DFT (r2SCAN) predicts that orthorhombic GeO2Zn in P212121 has a density of 4.87 g/cm³, an energy above competing phases of 64 meV/atom and a cohesive energy of 4.23 eV/atom. DFT (r2SCAN) gives triclinic NbSrTe5W in P-1 a formation energy of -0.69 eV/atom.